Q: What does DFT (LDA) give for Ag₂CoBi (Fm3̄m) (remark: doubtful)?
A: The density of states within about 0.2 eV of the Fermi energy is 1.335 states/eV per atom, the average Fermi velocity is 1.925 10⁵ m/s and the spin polarisation near the Fermi level is -76.75 %.

Q: What does DFT-r2SCAN give for β-dimolybdenum nitride (+2% biaxial strain parallel to (001))?
A: The density of states within about 0.2 eV of the Fermi energy is 0.634 states/eV per atom, the strain energy is 14.22 meV per atom and the mean in-plane stress (negative in compression) is 9.566 GPa.

Q: What does PW91 give for TiTa (R-3m)?
A: The density of states within about 0.2 eV of the Fermi energy is 1.557 states/eV per atom and the average Fermi velocity is 4.031 10⁵ m/s.

Q: What does revTPSS give for Nb₃Zn (Pmm2)?
A: The density of states within about 0.2 eV of the Fermi energy is 0.973 states/eV per atom and the average Fermi velocity is 3.060 10⁵ m/s.

Q: What does SCAN give for Ta2CSi (Pmmn) (at 12 GPa)?
A: The density of states within about 0.2 eV of the Fermi energy is 0.483 states/eV per atom.

Task: estimate the WC result for PdAg₂ZnAl₄ (Amm2) ((010) biaxial strain, ε∥ = +1.6%, ε⊥ = 0).
Answer: density of states within about 0.2 eV of the Fermi energy 0.265 states/eV per atom and mean in-plane stress (negative in compression) 3.748 GPa

Q: What does DFT-r2SCAN give for FeAu4 (R-3m)?
A: The density of states within about 0.2 eV of the Fermi energy is 0.530 states/eV per atom, the spin polarisation near the Fermi level is -50.22 % and the maximum site-projected spin moment is 3.271 μ_B.

Q: What does DFT-PBEsol give for V2AlC MAX phase (P63/mmc)?
A: The density of states within about 0.2 eV of the Fermi energy is 0.552 states/eV per atom.